Simulation summary

[DFT-HSE06] Te2S3O13 (space group C2): computed smallest valence-to-conduction band separation at the same k-point = 4.59 eV, computed band gap with SOC = 4.50 eV
[r2SCAN+rVV10] defect chalcopyrite ZnAl2Te4: volume = 30.6 Å^3/atom
[DFT-r2SCAN] indium β-alumina (InAl11O17): volume = 10.7 Å^3/atom
[r2SCAN+rVV10] Pd4Pt2Au3Bi (space group I4/mmm): E_hull (compound itself excluded from the hull) = 46 meV/atom, density of states at the Fermi level = 0.41 per eV per atom
[DFT-r2SCAN] K2Pb2O3 (space group I2_13): vertical energy spacing from the valence band edge to the next band below = 1.59 eV
[DFT-r2SCAN] ZrAsP (space group P4/nmm): E_form = -1.00 eV per atom
[DFT-r2SCAN] BaBiO3 (space group P-1): volumetric mass density = 7.70 g/cm3, E_hull (compound itself excluded from the hull) = 72 meV/atom, crystal binding energy relative to isolated atoms = 4.49 eV per atom; vs observed: BaBiO3 (orthorhombic): density 7.88 g/cm³
[r2SCAN+rVV10] MgZn8As2Se4S2 (space group Imm2): compression modulus = 67 GPa